Simulation summary

At the HSE level, NaBaHgSb in No. 216 shows a Poisson's ratio (Hill average) of 0.320, a longitudinal speed of sound in a polycrystal of 2.575 km/s, a transverse speed of sound in a polycrystal of 1.324 km/s and an elastic Debye temperature of 137.9 K.

At the HSE06+D3 level, PF3 in No. 186 (at 4 GPa) shows a calculated smallest direct gap of 7.613 eV.